Computed values

Within LDA on r2SCAN+rVV10 geometries, a freestanding (1̄11)-oriented monoclinic HfO₂ (P21/c) thin film with a thickness of 6 cation layers (unpassivated, 44 Å² cell containing 2 Sm_Hf and 1 oxygen vacancy, dopants in the second cation layer from the surface) (remark: the same calculation in r2SCAN+rVV10 missed its lab check) is found to have a segregation energy from the film's middle (negative if favorable) of -0.434 eV per Sm.